Compound, Space group, System, Theory, Lattice parameter a [Å], Unit-cell parameter c [Å], Density ρ [g/cc], Average nearest-neighbor distance [Å], Shortest Ge–neighbor distance in the first coordination shell [Å], Maximum first-shell bond length around germanium [Å]
Ge5Si3, No. 156, -1.2% axial strain in the [0001] direction, PBEsol, 3.951, 12.78, 4.301, 2.396, 2.379, 2.455